Zn2B2O5 (space group P-1) by r2SCAN meta-GGA => distance to the next valence band 0.00 eV
Y2ZnSe4 (space group Fd-3m) by r2SCAN+rVV10 => distance to the next valence band 0.00 eV
Hf3Co6P5 (space group Pmmn) by r2SCAN meta-GGA => states at Fermi level with spin-orbit coupling 0.46 per eV per atom, cohesive energy with spin-orbit coupling 5.37 eV/atom
Pd3Pt2Ga2 (space group C2/m) by r2SCAN meta-GGA => mean Bader charge (Pd) -0.13 e, mean Bader charge (Pt) -0.63 e, mean Bader charge (Ga) 0.83 e